formula; functional; remark; result
vacancy of Mo in free-standing monolayer MoSSe (Janus 2H); r2SCAN+rVV10; not checked against measurements; ΔHf(q = 0) vs bcc Mo 6.64 eV
carbon substituting for sulfur in a free-standing 2H Janus WSSe single layer; rev-vdW-DF2; not checked against measurements; formation energy when neutral (from graphite and α-S) 3.61 eV
W adatom on free-standing monolayer WSi2N4; rev-vdW-DF2; not checked against measurements; ΔHf(q = 0) vs bcc W 8.37 eV
Re_W in free-standing monolayer 2H-WSe2 under 4% biaxial tensile strain; rev-vdW-DF2; "depends on the cell's size; not checked against measurements"; neutral defect formation energy referenced to hcp Re and bcc W 1.33 eV
Se on S's site in free-standing monolayer 2H-WS2; HSE06; not checked against measurements; formation energy in the 0 charge state from solid Se and α-S 0.40 eV
vacancy of B beside a vacancy of N in free-standing monolayer h-BN; rev-vdW-DF2; not checked against measurements; "formation energy when neutral (from α-B and N2 gas) 11.22 eV; neutral defect formation energy (B-rich) 8.68 eV; neutral defect formation energy (N-rich) 8.68 eV"
Se-substitutional O in freestanding ML 1T-SnSe2; rev-vdW-DF2; "a lower bound, as the guest's own compounds aren't counted; not checked against measurements"; "neutral-state formation energy, Sn-rich, relative to O2 gas for O -1.85 eV; neutral-state formation energy, Se-rich, relative to O2 gas for O -1.45 eV"
N at the Se position paired with a vacancy of Se across the layer in a free-standing 2H-MoSe2 monolayer; rev-vdW-DF2; not checked against measurements; defect formation energy in the neutral charge state, with chemical potentials set by N2 gas and solid Se 3.11 eV
interstitial Ti inside the layer in free-standing monolayer 1T-PtSe2; r2SCAN+rVV10; not checked against measurements; q = 0 formation energy w.r.t. hcp Ti -0.83 eV
vacancy of S beside a vacancy of S in free-standing monolayer PdS2 (pentagonal); rev-vdW-DF2; not checked against measurements; "E_form of the neutral defect relative to bulk α-S 4.18 eV; neutral defect formation energy (S-rich) 4.18 eV; neutral defect formation energy (Pd-rich) 3.60 eV"
Ag substituting for Pd in freestanding pentagonal-structured monolayer PdSe2; HSE06; "a hybrid suits the metal reservoir poorly; a lower bound, as the guest's own compounds aren't counted; not checked against measurements"; "defect formation energy in the neutral charge state, Se-rich limit, bulk fcc Ag as the Ag reservoir 0.30 eV; defect formation energy in the neutral charge state, Pd-rich limit, bulk fcc Ag as the Ag reservoir 1.60 eV"
C_S + V_S (same atomic plane) in a free-standing 2H-MoS2 ML; HSE06; "a lower bound, as the guest's own compounds aren't counted; not checked against measurements"; "ΔHf of the neutral defect, Mo-rich, C referenced to graphite 4.04 eV; ΔHf of the neutral defect, S-rich, C referenced to graphite 6.96 eV"